DFT results

crystal & symmetry & case & method & remark & integrated spin magnetization in the atom's Voronoi volume [electrons] \\
\hline
ferroelectric orthorhombic HfO$_2$ & - & complex formed by Ti substituting for Hf and a H interstitial (Ti$_\text{Hf}$–H$_\text{i}$), charge -2, spin 1/2, about C1 symmetry, nucleus: Hf with 7 O at 2.05 to 2.29 Å, 3.39 Å from the atom with the most spin & DD-PBE0 on HSE06 geometries & the electron may be partly the host's own & 0.003 \\
hafnium zirconium oxide (HfZrO$_4$) & #7 & complex formed by La substituting for Zr and W substituting for Hf (La$_\text{Zr}$–W$_\text{Hf}$), polar orthorhombic phase, Hf and Zr in alternate (001) planes, charge -2, spin 3/2, about C1 symmetry, nucleus: Zr with 7 O at 2.05 to 2.25 Å, 3.38 Å from the atom with the most spin & DD-PBE0 on HSE06 geometries & - & 0.009 \\